First-principles data

crystal  space group  case  functional  remark  result  observed
tetragonal LiNdTiO<sub>4</sub>  P4/nmm, no. 129  -  HSE  4f levels left out  computed smallest direct gap 4.18 eV  -
monoclinic Sc<sub>3</sub>NiCuSi  C2, no. 5  -  r²SCAN  -  E<sub>form</sub> -0.52 eV per atom  -
cubic LiPt<sub>2</sub>Al  Fm-3m, no. 225  -  GGA-PBE  -  E<sub>form</sub> -0.94 eV per atom  -
ErRh2Si  Pnma  -  GGA-PBE  4f moments left out  magnetic moment 0.00 μ_B/atom  -
monoclinic NaAgZr<sub>2</sub>F<sub>11</sub>  C2/m, no. 12  -  r²SCAN  -  mass per unit volume 3.77 g cm⁻³; decomposition energy ΔE<sub>d</sub> (compound minus competing phases) 27 meV atom⁻¹; energy of cohesion 5.03 eV per atom  -
orthorhombic CrSbTe  Pmn2<sub>1</sub>, no. 31  -  r2SCAN+rVV10  -  mass per unit volume 6.69 g cm⁻³; energy of cohesion 3.26 eV per atom; total DOS at the Fermi energy 0.095 per eV per atom  -
cubic BeP<sub>2</sub>O<sub>4</sub>F<sub>4</sub>  I2<sub>1</sub>3, no. 199  -  HSE  -  computed smallest direct gap 8.17 eV  -
EuBiO4  P2/c  species: H2, start: crystal  r2SCAN+rVV10  the crystal is unstable  energy liberated on incorporation of H<sub>2</sub> 3.13 eV per molecule  -
MgBe4B3  P4/mmm  -  r²SCAN  -  magnetic moment 0.00 μ_B/atom  -
orthorhombic BaAl<sub>2</sub>Se<sub>4</sub>  Cccm, no. 66  -  r²SCAN  -  E<sub>form</sub> -1.53 eV per atom  -
monoclinic BaAl<sub>2</sub>O(BO<sub>3</sub>)<sub>2</sub>  Cm, no. 8  -  r²SCAN  -  magnetic moment 0.00 μ_B/atom  -
hexagonal KNbS<sub>2</sub>  P-6m2, no. 187  -  r²SCAN  -  mass per unit volume 4.04 g cm⁻³; decomposition energy ΔE<sub>d</sub> (compound minus competing phases) -5 meV atom⁻¹; energy of cohesion 4.69 eV per atom  -
trigonal CrSeCl  P3m1, no. 156  -  r2SCAN+rVV10  -  volume 21.4 Å³ per atom  -
orthorhombic YTeCl  Pmmn, no. 59  -  r2SCAN+rVV10  -  mass per unit volume 4.24 g cm⁻³; energy of cohesion 4.81 eV per atom  -
cubic YRh<sub>3</sub>  Pm-3m, no. 221  -  GGA-PBE  -  computed bandgap 0.00 eV  YRh3 (phase not stated): band gap = 0 eV (a metal, no gap)
alpha-titanium nitride bromide  Pmmn, no. 59  -  r²SCAN  -  computed bandgap 0.90 eV  -